Simulation summary

Q: What does r²SCAN give for the coincidence interface of C54 TiSi2(001) with Ru(0001) (matched at 1:3 surface cells, rotated by 29.9°, Ru strained by 2% and 1.4%, with a the shortest axis and c the longest) (remark: an idealized interface)?
A: The r_min(Si–Ru) across the interface is 2.45 Å and the r_min(Ti–Ru) across the interface is 2.61 Å.